{"formula": "Ca2FeB10", "sg": "Pbam", "xc": "r²SCAN", "shortest B–B distance [Å]": 1.68, "closest Fe–B contact distance [Å]": 2.10, "closest Ca–B contact distance [Å]": 2.88}
{"formula": "F₆KLi₂Rh", "sg": "C2/c, #15", "xc": "r²SCAN", "closest Li–F contact distance [Å]": 1.83, "closest Rh–F contact distance [Å]": 1.97, "closest K–F contact distance [Å]": 2.58}